Simulation summary

Within r2SCAN, Ti<sub>6</sub>Nb<sub>4</sub>CoPd [I4/mmm, tetragonal] is found to have a frequency of the lowest Γ-point optical mode (negative values denote imaginary frequencies) of -26.42 1/cm.
Within PBEsol, NbCoPb [F-43m, cubic] is found to have a frequency of the lowest Γ-point optical mode (negative values denote imaginary frequencies) of 182.5 1/cm.